At the r²SCAN level, a free-standing 2D crystal of HfSeTe (bilayer, one layer rotated by 180°, Te directly above Hf) shows a work function of 4.88 eV.
At the rev-vdW-DF2 level, a free-standing 2D crystal of C (remark: doubtful) shows a work function of 4.40 eV.
At the PBE+D3(BJ) level, a free-standing 2D crystal of YCl (two monolayers in the same orientation, chlorine above chlorine) shows a work function of 4.77 eV.
At the PBE+D3(BJ) level, a free-standing 2D crystal of SiTe₂ (two monolayers in the same orientation, tellurium above silicon) shows a work function of 4.79 eV.
At the GGA-PBEsol level, a sheet of GeBi2SeTe3 (two layers, parallel, Se over Te) (remark: doubtful) shows a work function of 3.90 eV.
At the optB88-vdW level, a sheet of TiSe2 (two layers, turned 180°, Se over Ti) (remark: doubtful) shows a work function of 5.66 eV.
At the PBE+D3(BJ) level, a free-standing 2D crystal of ZnAl₂S₄ (bilayer, one layer rotated by 180°, S directly above Al) (remark: doubtful) shows a work function of 3.16 eV.
According to PBE+D3(BJ), a free-standing 2D crystal of BeSiCS (180°-twisted bilayer, S-on-S stacking) (remark: doubtful) has a work function of 4.89 eV.